| Compound | Symmetry | Case | Method | Remark | Result |
|---|---|---|---|---|---|
| HfAu5 | #12 | (100) face, film 8.8 angstroms in thickness | r2SCAN+SOC | doubtful: it includes the strain energy of another functional's geometry | surface energy per unit area 1.15 J m-2 |
| CaTi2Ga4 | I4/mmm | - | HSE06 | - | K0 89 GPa |
| Mg3YCu3 | - | (0001) film, about 9 Å thick (on the ordered crystal's own axes) | HSE12s | - | work function 3.63 eV |
| VMnFeCo | #216 | Mg_Mn, 1/8 substitution | PBEsol | doubtful | electronic density of states near the Fermi level (within about 0.4 eV) 0.775 states/eV per atom; spin polarisation in the vicinity of the Fermi level -17.43 %; net spin magnetisation per cell 34.07 μB; maximum spin magnetic moment on a single atom 2.232 μB |
| A15 Nb3Si | Pm-3n | Bi substituting for Si, 1 in 16 | r²SCAN | - | electronic density of states near the Fermi level (within about 0.4 eV) 0.980 states/eV per atom |
| AlB4P3As2 | #160 | Ge_P (site 1 of 3), 1/12 substitution | AM05 | doubtful: it includes the strain energy of another functional's geometry | ΔE_sub 1.26 eV |
| Mg3BeC4N8 | #23 | - | r²SCAN | doubtful | mh* (harmonic average over directions) 1.387 m₀ |
| AgAl | #59 | (001) face, film 4.7 angstroms in thickness | TM | doubtful: it includes the strain energy of another functional's geometry | surface energy per unit area 1.68 J m-2 |
| Ti4Al | Imma | (100) surface, 8.8 Å film | MACE-MPA-0 (machine-learned potential) | - | surface energy per unit area 1.69 J m-2 |
| CuZn3Ga | #63 | (010) face, film 11.5 angstroms in thickness | HSE06 | doubtful | electronic density of states near the Fermi level (within about 0.2 eV) 0.266 states/eV per atom |
| YSc4AlN6 | #12 | (100) face, film 4.7 angstroms in thickness | r²SCAN | - | work function 3.05 eV |
| BaInVF6 | P3m1 | neutral V interstitial, 27-atom cell, from the pure elements | r2SCAN+D3(BJ)-ATM | - | energy of formation 0.54 eV |
| Cs2ZnF5 | P4/mmm | - | r2SCAN+SOC | doubtful: the average over energy may be far from the value at the Fermi level itself, and can even change the other way | electronic density of states near the Fermi level (within about 0.4 eV) 0.510 states/eV per atom |
| LaRuRhAs2 | #119 | La_Ru⁰, relative to the pure elements, supercell of 25 atoms | HSE06 | doubtful: it includes the strain energy of another functional's geometry | energy of formation 1.15 eV |
| Ir2Rh | #71 | (001) face, film 4.0 angstroms in thickness | r²SCAN | - | average nearest-neighbor distance ⟨dNN⟩ 2.530 Å; slab thickness between the outermost nuclei 2.469 Å; shortest interatomic distance 2.469 Å |
| Co3Ni5 | Pmm2 | neutral Co vacancy (site 1 of 3), 32-atom cell, Co-rich | PBEsol | - | energy of formation 1.83 eV |